First-principles data

GGA-PBE gives ordered Mg₀.₈Zn₀.₂O in No. 87 an electron effective mass of 0.32 m_e.
LAK gives Sn2HfTiO6 in Amm2 (-2.4% uniaxial strain along [001]) an electron effective mass of 1.18 m_e.
r²SCAN gives ordered Cd₀.₅Zn₀.₅S in No. 156 (-1.2% biaxial strain in the (10-10) plane) an electron effective mass of 0.18 m_e.
GGA-PBEsol predicts that MgB₂HfO₆ in No. 148 has an electron effective mass of 1.88 m_e.
GGA-PBE gives ScBi2AlO6 in R3 (+1% biaxial strain in the (0001) plane) an electron effective mass of 0.55 m_e.
GGA-PBEsol gives Hf3TiO8 in C222 an electron effective mass of 0.90 m_e.
DFT-LDA gives α-NaS (+1% biaxial strain in the (0001) plane) an electron effective mass of 0.36 m_e.
GGA-PBE gives HfTiZr₂S₈ in No. 21 (+3% biaxial strain in the (100) plane, other dimensions held) an electron effective mass of 0.27 m_e.
rev-vdW-DF2 predicts that MgPbO2 in P4mm has an electron effective mass of 0.58 m_e.
r²SCAN gives ordered Ge₀.₅Si₀.₅O₂ in No. 31 (+1.5% shear strain between [001] and [100]) an electron effective mass of 0.40 m_e.
GGA-PBE predicts that GaBP₂ in No. 24 has an electron effective mass of 0.29 m_e.
r²SCAN gives BaSrTi₂O₆ in No. 123 (-1.5% biaxial strain in the (110) plane) an electron effective mass of 0.61 m_e.